## OsRuP4 (space group P2/m), Mn substituting for Ru, 1 in 8
r²SCAN results
net spin moment of the cell: 1 μB
largest spin moment on one atom: 1.292 μB

## Bi4Te4SeS (space group P2/m)
LDA results
remark: doubtful: the gap is so narrow that the bands may be inverted
mean electron mass: 0.07 m_e

## K2CdSiTe4, slab cut parallel to the (100) plane, thickness: approx. 13 Å, indexing: ordered cell, substitution: S for outermost Te
HSE06 results
theoretical band gap: 2.50 eV

## AsP, Ge_{As} defect in a sheet, doped with 6.25% germanium
PBEsol results
ionization energy: 5.35 eV